Computed values

| Crystal | Symmetry | Case | Functional | Remark | E_vac − E_CBM [eV] | experiment |
|---|---|---|---|---|---|---|
| 3R-MoS₂ | R3m | 2D sheet, 4L | PBE+D3(BJ) | doubtful | 4.17 | MoS2 (P63/mmc): electron affinity = 4 eV |
| Pb1 Se1 | Cmcm | 2D sheet, 1 monolayer | HSE06@PBE | - | 3.04 | Pb1 Se1 (Fm-3m): electron affinity = 4.2 eV |